First-principles data

[r²SCAN] low-density amorphous structure of InGaZnO4 at 4.75 grams per cubic centimetre, O atom (bonded to 1 Ga and 2 Zn; 3.24 Å from the defect) at an O vacancy (charge +2; the missing O was bonded to 1 In, 1 Ga and 1 Zn; nearest metals In at 2.4 Å, Zn at 2.5 Å, Ga at 3.0 Å, Ga at 3.4 Å and Zn at 3.8 Å) (remark: not checked against measurements; a learned potential made the glass; includes a lasting rearrangement of the glass; without the cell's charged background, about 0.2 eV higher per unit of positive charge; with the core hole its sign may differ): initial-state contribution to the O 1s binding energy shift from the average over O atoms in the defect-free film = -0.04 eV, initial-state O 1s core-level binding energy shift relative to the same atom in the defect-free structure = 0.13 eV